Calculated properties

With DFT (r2SCAN), we obtain for Ga-site Cr (CrGa) in gallium arsenide (-1 charge state with 4 unpaired e⁻) (remark: rough, as its electronic state depends on the k-points; sensitive to a small gap between the defect's levels) a stretching force constant between Cr and As (the 3 nearest As) of 6.1 eV/Å² and a stretching force constant between Cr and As (the 4th nearest As) of 5.7 eV/Å².